Task: estimate the hybrid DFT (HSE06) result for a (001)-oriented surface of CuAu-ordered Ga2SbAs [P-4m2, no. 115] (outermost layer a half-occupied layer of Ga, subsurface Sb, from the bulk band edges).
Answer: electron affinity 3.91 eV

Task: estimate the hybrid DFT (HSE06) result for a (11-20)-oriented surface of trigonal Se [P3121, no. 152] (outermost layer Se, subsurface 2 Se, from the bulk band edges).
Answer: electron affinity 4.03 eV
When Se (hexagonal, P3121) is measured, the electron affinity is 4.73 eV.

Task: estimate the hybrid DFT (HSE06) result for a (101)-oriented surface of scheelite-type SrZnF4 (outermost layer F, subsurface Zn, from the bulk band edges).
Answer: electron affinity 2.35 eV

Q: What does hybrid DFT (HSE06) give for a (112)-oriented surface of Mg2ZnMoN4 [I-42m, no. 121] (outermost layer 3 N, subsurface Mg2ZnMo, from the bulk band edges)?
A: The electron affinity is 4.15 eV.

Q: What does r2SCAN+rVV10 give for a (001)-oriented surface of anti-Ruddlesden-Popper Ba4Bi2O (outermost layer Ba, subsurface Bi, from the bulk band edges)?
A: The electron affinity is 2.73 eV.

Q: What does hybrid DFT (HSE06) give for a (100)-oriented surface of Ti2Fe2RhIrAl2 [P-4m2, no. 115] (outermost layer TiFeRhAl, subsurface TiFeIrAl, from the bulk band edges)?
A: The electron affinity is 3.31 eV.

Task: estimate the hybrid DFT (HSE06) result for the (001) surface of LiSrBi [Pnma] (ending in Sr over Bi, from the bulk band edges).
Answer: electron affinity 1.24 eV

Task: estimate the DFT (r2SCAN) result for a (001)-oriented surface of Mg14CdZnO16 [Pmmm, no. 47] (outermost layer Mg2CdZnO4, subsurface Mg4O4, from the bulk band edges).
Answer: electron affinity 0.70 eV

Q: What does hybrid DFT (HSE06) give for a (011)-oriented surface of Ag2MgInF7 [Imma, no. 74] (outermost layer a half-occupied layer of F, subsurface F, from the bulk band edges)?
A: The electron affinity is 5.33 eV.

Task: estimate the hybrid DFT (HSE06) result for a (11-2)-oriented surface of C7H7LaN2O8 [P-1, no. 2] (outermost layer H (out of H2O2), subsurface HO (out of H2O), H (out of H2O), H, HO2 (out of H2O2) and H, from the bulk band edges).
Answer: electron affinity 3.15 eV

Q: What does r2SCAN+rVV10 give for a (11-1)-oriented surface of Al2(SO4)(OH)3Cl·6H2O [C2/c, no. 15] (outermost layer O (out of OH2), subsurface H, 2 H (out of OH2) and H, from the bulk band edges)?
A: The electron affinity is 1.79 eV.

Q: What does r2SCAN+U give for the (010) surface of AlVO3 [P-1] (ending in O over Al, from the bulk band edges)?
A: The electron affinity is 4.48 eV.

Q: What does DFT (r2SCAN) give for a (11-20)-oriented surface of Ba3Rh(CN)3 [P63/m, no. 176] (outermost layer N (out of BaN), subsurface Ba, CN, Ba (out of BaN) and BaCN, from the bulk band edges)?
A: The electron affinity is 1.32 eV.

Q: What does DFT (r2SCAN) give for a (112)-oriented surface of Ba3Zr2O7 [I4/mmm, no. 139] (outermost layer Ba (out of BaO), subsurface O (out of BaO) and 2 O, from the bulk band edges)?
A: The electron affinity is 0.54 eV.

Task: estimate the DFT (r2SCAN) result for a (001)-oriented surface of cotunnite-type CaF2 (outermost layer F, subsurface Ca, from the bulk band edges).
Answer: electron affinity -0.69 eV

Task: estimate the hybrid DFT (HSE06) result for a (100)-oriented surface of TlAgS [Pnma, no. 62] (outermost layer a half-occupied layer of Tl, subsurface S, from the bulk band edges).
Answer: electron affinity 3.08 eV

Task: estimate the hybrid DFT (HSE06) result for a (10-14)-oriented surface of ZnNiO2 [R-3m, no. 166] (outermost layer ZnNiO2, subsurface ZnNiO2, from the bulk band edges).
Answer: electron affinity 2.32 eV

Q: What does hybrid DFT (HSE06) give for a (001)-oriented surface of C8H18Cu3N12O6S2 [P-1, no. 2] (outermost layer H, subsurface H, H, C and N, from the bulk band edges)?
A: The electron affinity is 3.21 eV.

Q: What does hybrid DFT (HSE06) give for a (010)-oriented surface of Ge5Si11 [P1, no. 1] (outermost layer Si, subsurface Ge, Si, Si and Ge, from the bulk band edges)?
A: The electron affinity is 3.64 eV.

Q: What does r2SCAN+U+rVV10 give for a (10-14)-oriented surface of molysite (FeCl3) (outermost layer Cl, subsurface FeCl2, from the bulk band edges)?
A: The electron affinity is 5.98 eV.

Task: estimate the DFT (r2SCAN) result for a (10-10)-oriented surface of La3BeInS7 [P63, no. 173] (outermost layer a half-occupied layer of In, subsurface S, from the bulk band edges).
Answer: electron affinity 3.36 eV

Q: What does hybrid DFT (HSE06) give for the (101) surface of CdBeTe2 [I-42d] (ending in half a plane of Te over Cd, from the bulk band edges)?
A: The electron affinity is 2.51 eV.

Q: What does hybrid DFT (HSE06) give for a (110)-oriented surface of CdGeAsP [I212121, no. 24] (outermost layer P, subsurface CdGe, from the bulk band edges)?
A: The electron affinity is 4.31 eV.

Task: estimate the DFT (r2SCAN) result for a (010)-oriented surface of SiO2 [Cc, no. 9] (outermost layer O, subsurface Si, from the bulk band edges).
Answer: electron affinity 3.15 eV
In the lab, SiO2 (amorphous) shows an electron affinity of 0.9 eV (298 K).

Q: What does hybrid DFT (HSE06) give for a (110)-oriented surface of NaIO2F2 [Cmcm, no. 63] (outermost layer a half-occupied layer of Na, subsurface F, from the bulk band edges)?
A: The electron affinity is 1.99 eV.

Q: What does hybrid DFT (HSE06) give for the (100) surface of CuNb13O33 [C2/m] (ending in half a plane of O over Nb, O, half a plane of O, NbO, O, half a plane of O and NbO2, from the bulk band edges)?
A: The electron affinity is 3.64 eV.

Task: estimate the hybrid DFT (HSE06) result for a (110)-oriented surface of Ga2GeTe [I-42d, no. 122] (outermost layer Ga, subsurface GeTe, from the bulk band edges).
Answer: electron affinity 3.78 eV

Task: estimate the hybrid DFT (HSE06) result for a (11-1)-oriented surface of LiAlSi2O6 [C2/c, no. 15] (outermost layer Li, subsurface O, from the bulk band edges).
Answer: electron affinity 1.39 eV

Q: What does hybrid DFT (HSE06) give for a (10-1)-oriented surface of Mo2NCl7 [P-1, no. 2] (outermost layer a half-occupied layer of N, subsurface 2 Cl, 2 Cl, MoCl2, Mo, 2 Cl, Mo, MoCl2, 2 Cl, 2 Cl, 2 N, 2 Cl, 2 Cl, MoCl2 and Mo, from the bulk band edges)?
A: The electron affinity is 6.03 eV.

Q: What does DFT (r2SCAN) give for a (011)-oriented surface of SrTiO3 [Imma, no. 74] (outermost layer SrO (out of SrO2), subsurface O, from the bulk band edges)?
A: The electron affinity is 2.78 eV.
Experimentally, SrTiO3 (Pm-3m) has an electron affinity of 3.9 eV.

Task: estimate the DFT (r2SCAN) result for a (10-1)-oriented surface of Ca2HfSnN4 [P2/m, no. 10] (outermost layer CaHfN2, subsurface N, from the bulk band edges).
Answer: electron affinity 2.11 eV

Q: What does r2SCAN+rVV10 give for a (10-11)-oriented surface of CaZn2Sb2 [P-3m1, no. 164] (outermost layer Zn, subsurface Sb, from the bulk band edges)?
A: The electron affinity is 3.69 eV.